Computed values

ZrNi2Si2 (1 0 0) (space group P4/nmm), 7.6 Å film by DFT-HSE06 -> WF 4.33 eV
NiAs-type aluminium phosphide (10-10), 12.4 Å film by PET-OMat-S (machine-learned potential) -> surface energy σ 0.89 J/m^2